At the optB86b-vdW level, RhLa₂CaSr in P4/mmm, no. 123 (remark: doubtful: it includes the strain energy of another functional's geometry) shows a formation energy of -0.25 eV per atom.
According to PET-MAD-S 1.6 (machine-learned potential), chalcopyrite CdGeAs2 in I-42d has a highest zone-centre vibration of the computed cell of 259.1 cm⁻¹.
At the DFT-PBEsol level, Zn₆PtCu₃Mg₂ in Imm2, no. 44 shows a formation energy of -0.20 eV per atom.
At the SevenNet-0 (machine-learned potential) level, LaFCl2 in C2/c (on the lattice of TbFCl2) (remark: without LO-TO splitting) shows a highest zone-center phonon frequency of 483 cm⁻¹.